First-principles data

- N on Si's site with added H near the interface of nitrided SiO2 on 4H-SiC(11-20), 2.3 Å deep in the 4H-SiC, measured from interface 1: TASK (remark: one site in one model; shallow levels aren't counted; the passivant doesn't stay bonded at the defect; includes a wider rearrangement of the stack; its depth differs with its charge) stable charge with the Fermi level at the VBM of 4H-SiC 2 e, stable charge with the Fermi level at the CBM of 4H-SiC 0.00 e